Pt3Ag5 (P4/mmm); HSE; average DOS within approximately ±0.4 eV of the Fermi level 0.525 states/eV per atom
ordered Mg0.25Cd0.5Hg0.25Te, film, in (11-20) orientation,, about 9 Å thick; BEEF-vdW; electron affinity 4.11 eV
Ga4Ni2Ca3 (#12), (0 1 0)-oriented surface, 8.6 Å film; PET-OMat-S (machine-learned potential); surface formation energy 0.85 J/m2
BiAuLa (#194); HISS; calculated energy gap between occupied and unoccupied states 0.000 eV
AlRh5Ti4 (#123), (1 1 0)-oriented surface, 8.2 Å film; HSE; average DOS within approximately ±0.2 eV of the Fermi level 0.476 states/eV per atom
ordered InP0.5As0.25Sb0.25 (#115), Sb-site Ge, 1 in 4; r²SCAN+rVV10 (remark: doubtful); net magnetic moment of the simulation cell (spin only) 0.333 μ_B; highest spin magnetic moment among all atomic sites 0.096 μ_B
WRbCl6 (#166); HSE; average DOS within approximately ±0.2 eV of the Fermi level 0.614 states/eV per atom
delafossite silver aluminate (#166); HSE; median photon energy hν for optical transitions 6.482 eV
Na2SnF6 (P-31m), O substituting for F, 1 in 36; HSE; unit cell dimension a 5.500 Å; c-axis lattice parameter 4.780 Å; avg. dopant–NN distance 2.034 Å; relative change in volume per atom 0.436 %
K4Pd2H6BrCl (Imm2); r²SCAN; average electron effective mass 0.73 m₀
Ca2InGaN2 (P4mm), Sn substituting for Ga, 1 in 4; HSE; substitution energy 0.65 eV
RhFe5 (#12), (1 0 0)-oriented surface, 17.2 Å film; MGGAC; workfunction 3.81 eV
B2 VRu (Pm-3m), Zr substituting for V, 1 in 16; PET-OMat-S (machine-learned potential); substitution energy -0.24 eV
imiterite (Ag2HgS2) (P21/c); r²SCAN+SOC (remark: doubtful: it includes the strain energy of another functional's geometry); heat of formation -0.19 eV per atom
Mg2Cd2S3Te (P3m1), (11-20) surface, 8.4 Å film; DFT-LDA; electron affinity 3.87 eV
GaRhV2 (#139), (1 0 0)-oriented surface, 10.3 Å film; rev-vdW-DF2; average DOS within approximately ±0.2 eV of the Fermi level 1.027 states/eV per atom
tellurium (Te) (#221), (3 1 1)-oriented surface, 10.5 Å film; HSE (remark: doubtful: it includes the strain energy of another functional's geometry); surface formation energy 0.12 J/m2
Cu2ZnGeTe4 (I-4), Na substituting for Zn, 1 in 4; r²SCAN; unit cell dimension a 6.025 Å; c-axis lattice parameter 12.20 Å; avg. dopant–NN distance (4 neighbors) 2.864 Å; relative change in volume per atom 1.742 %
TiSnZr2Te8 (#12); r²SCAN+D3(BJ); ρ_calc 6.020 g/cm3; mean nearest-neighbour distance 2.844 Å; unit cell dimension a 13.90 Å; unit-cell edge length b 8.035 Å; c-axis lattice parameter 8.223 Å; conventional unit-cell parameter β 124.7 degrees
Cr3Ti3HfN7 (#107); PBEsol+DMFT (remark: not the ground state); largest screened d-shell local moment in the paramagnetic phase 2.798 μ_B; maximum instantaneous local moment of a d shell 3.060 μ_B
Mn4Al3, (001) film, about 10 Å thick ({100} on the underlying cubic axes), with In for the outermost Al; GGA-PBEsol; workfunction 4.43 eV
InHS (#2), neutral interstitial Li, 24-atom cell; rVV10; greatest distance moved by any host atom 0.693 Å
Pt8Al, (100) film, about 8 Å thick ({110} on the underlying cubic axes), with Cu for the outermost Pt; GGA-PBEsol; average DOS within approximately ±0.2 eV of the Fermi level 0.577 states/eV per atom
D019 Ir3W (#194), Ir-site Ta, 1 in 18; HSE; average DOS within approximately ±0.4 eV of the Fermi level 0.454 states/eV per atom